Computed values

## Ta2W [Cmcm], (001) surface, 9.2 Å film
EAM (force field) results
surface energy γ: 2.15 J/m^2

## Zn15CdS10Te6 [P3m1], far pair
optB88-vdW results
theoretical HOMO-LUMO gap: 0.127 eV

## PtS2 [R-3m], sheet, 1 layer
TASK results
ionisation energy: 6.63 eV

## trigonal silver aluminium sulfide [P3m1, #156], substitutional Nb impurity at the Ag site (Nb_Ag), 1 in 9
r2SCAN results
net magnetic moment of the simulation cell (spin only): 4 μB
largest local magnetic moment (spin contribution): 1.920 μB

## rhombohedral ordered AlP0.4As0.4Sb0.2(11-20) surface [R3m, #160], 4.0 Å film
TASK results
ionisation energy: 5.96 eV

## MgTiIrPt [I-4m2], (100) surface, 6.2 Å film
r2SCAN results
average nearest-neighbor distance ⟨dNN⟩: 2.627 Å
geometric slab thickness excluding atomic radii: 4.944 Å
shortest nearest-neighbor distance: 2.566 Å

## monoclinic Sc8C2N3 [C2/m, #12], substitutional P impurity at the C site (P_C), 1 in 4
r2SCAN+rVV10 results
electronic density of states near the Fermi level (within about 0.4 eV): 0.440 states/eV per atom

## tetragonal V2Ru3Zn [P4/mmm, #123], substitutional Cu impurity at the Ru site (Cu_Ru) (next to 6 Ru and 8 V), 1 in 12
HSE06 results
substitutional energy: 0.97 eV

## monoclinic Co2Pd4NiPt [Pm, #6]
SOGGA11 results
magnetization M: 0.75 μ_B/atom

## tetragonal Zr2MoRh [P4/mmm, #123], substitutional W impurity at the Mo site (W_Mo), 1 in 8
PBEsol results
substitutional energy: 0.32 eV

## tetragonal Ni2AuZn [P4/mmm, #123], substitutional Hg impurity at the Zn site (Hg_Zn), 1 in 8
GAM results
remark: doubtful: it includes the strain energy of another functional's geometry
substitutional energy: 1.48 eV

## BaHAt [P4/nmm], (100) surface, 9.4 Å film
HSE06 results
theoretical band gap: 3.67 eV